First-principles data

compound	symmetry	theory	result
monoclinic K3WO3(PO4)	C2/m, monoclinic	r2SCAN	volume 15.5 Å³/atom
beta-Hf2O(PO4)2	-	r²SCAN, of the electrons alone, at long wavelengths	refractive index 1.781; birefringence 0.123
KGeI3	Cc	HSE06	calculated least direct gap 2.76 eV
monoclinic CuHS	P2/c, monoclinic	r²SCAN+D4	lowest optical vibration at Γ 32 cm⁻¹; highest vibration at Γ, with the longitudinal shift 2545 cm⁻¹